Calculated properties

crystal & symmetry & case & functional & remark & result \\
\hline
cubic BaSrGe & F-43m & - & TASK & doubtful & directionally averaged hole effective mass (harmonic mean) 0.791 m_e \\
rhombohedral K2PbHgCl6 & R3 & - & PBEsol & - & directionally averaged hole effective mass (harmonic mean) 0.710 m_e; isotropic shear modulus μ (Hill approximation) 6.12 GPa; isotropic Young's modulus in the Voigt–Reuss–Hill (VRH) scheme 17.05 GPa; C11 39.99 GPa; C12 27.63 GPa; C13 22.18 GPa \\
rhombohedral Li4NCl & R-3m & (0001) in-plane biaxial strain of +0.5% & GLLB-SC & doubtful & directionally averaged hole effective mass (harmonic mean) 1.341 m_e \\
monoclinic CdPb3Sn2Se4Te2 & C2 & - & HSE06 & - & directionally averaged hole effective mass (harmonic mean) 0.139 m_e \\
tetragonal Ga2Se5 & I4/m & - & rSCAN & doubtful & directionally averaged hole effective mass (harmonic mean) 0.651 m_e \\
tetragonal AgY2AsTe2 & I-4m2 & - & PBEsol & - & directionally averaged hole effective mass (harmonic mean) 0.599 m_e; isotropic shear modulus μ (Hill approximation) 4.16 GPa; isotropic Young's modulus in the Voigt–Reuss–Hill (VRH) scheme 12.11 GPa; C11 57.67 GPa; C12 39.78 GPa \\
monoclinic Hf3S5Se & Cm & - & r2SCAN+rVV10 & - & directionally averaged hole effective mass (harmonic mean) 0.474 m_e \\
monoclinic CuGaTeS & Cc & - & r2SCAN & - & directionally averaged hole effective mass (harmonic mean) 0.288 m_e; maximum phonon frequency at Γ (simulation cell) 319.7 cm^-1; ΔE_mix vs. I-42d CuGaS2 and I-42d CuGaTe2 39.88 meV per atom \\
orthorhombic Be2PN3 & Cmc21 & - & LDA & - & directionally averaged hole effective mass (harmonic mean) 0.967 m_e \\
trigonal CsKHfF6 & P312 & - & rev-vdW-DF2 & doubtful & directionally averaged hole effective mass (harmonic mean) 3.777 m_e \\
Mg2Zn3S4Se & I-4m2 & - & PBEsol & doubtful & directionally averaged hole effective mass (harmonic mean) 0.467 m_e \\
monoclinic Na3YP2O8 & C2/m & - & r2SCAN & doubtful & directionally averaged hole effective mass (harmonic mean) 3.542 m_e \\
rhombohedral LiSc2NbO6 & R3 & - & LDA & - & directionally averaged hole effective mass (harmonic mean) 2.872 m_e \\
RbY2TlSe4 & P-6m2 & - & r2SCAN & - & directionally averaged hole effective mass (harmonic mean) 0.750 m_e \\
RbNaZnO2 & C2/c & - & optB88-vdW & - & directionally averaged hole effective mass (harmonic mean) 1.422 m_e \\
orthorhombic CsAuZnTe2 & Cmme & - & r2SCAN+D4 & - & directionally averaged hole effective mass (harmonic mean) 0.548 m_e \\
tetragonal ordered AlP0.8Sb0.2 & I-4m2 & - & PBEsol & - & directionally averaged hole effective mass (harmonic mean) 0.376 m_e; isotropic shear modulus μ (Hill approximation) 40.88 GPa; isotropic Young's modulus in the Voigt–Reuss–Hill (VRH) scheme 104.5 GPa; C11 143.0 GPa; C12 34.34 GPa \\
monoclinic InGa2BPN3 & Cm & - & MGGAC & - & directionally averaged hole effective mass (harmonic mean) 0.309 m_e \\
monoclinic Cs2ThI2Br4 & C2/m & - & r2SCAN & doubtful & directionally averaged hole effective mass (harmonic mean) 2.126 m_e \\
HgBe3S2Se2 & Cmm2 & - & PBEsol & doubtful & directionally averaged hole effective mass (harmonic mean) 0.651 m_e \\
tetragonal LiBiW2O8 & I-4 & - & PBEsol & doubtful: two programs disagree under PBEsol & directionally averaged hole effective mass (harmonic mean) 1.581 m_e \\
tetragonal NaBaTeF & P4/nmm & - & N12 & doubtful & directionally averaged hole effective mass (harmonic mean) 0.719 m_e \\
rhombohedral Pb3ZnSTe3 & R3m & - & HLE17 & - & directionally averaged hole effective mass (harmonic mean) 0.251 m_e \\
trigonal Cd3ZnSTe3 & P3m1 & - & PBEsol & doubtful: the gap is so narrow that the bands may be inverted & directionally averaged hole effective mass (harmonic mean) 0.143 m_e \\